We ran r2SCAN on the Pd-Au-Bi compound Pd6Au2Bi (C2/m) and found that its real permittivity ε′ at 633 nm is -12 and its imaginary relative permittivity (2nk) at 633 nm is 22. We ran r2SCAN+U on Li2MgVO4 (P2/m) and found that its magnetic moment per atom is 0.00 μ_B/atom.